Simulation summary

Q: What does r²SCAN give for Mo5 Ta6 Zn1 (space group Immm)?
A: The absorption cross section per unit volume of a small sphere in water from 400 to 700 nm is 11 μm²/μm³ and the absorption cross section per unit volume of a small sphere in water from 700 to 1350 nm is 3.9 μm²/μm³.

Task: estimate the r²SCAN result for Sc6PS5 (space group C2/m).
Answer: absorption cross section per unit volume of a small sphere in water from 400 to 700 nm 38 μm²/μm³ and absorption cross section per unit volume of a small sphere in water from 700 to 1350 nm 7.7 μm²/μm³